Computed values

Pb2Cd2Se2TeS in Pc, No. 7, (2+2) SL | DFT-r2SCAN | average distance d_avg from Te to the 6 nearest atoms 3.130 Å | average distance d_avg from S to the 6 nearest atoms 2.915 Å
Cd2TeSe in C2/m, No. 12 | DFT-PBE | average distance d_avg from Te to the 6 nearest atoms 3.059 Å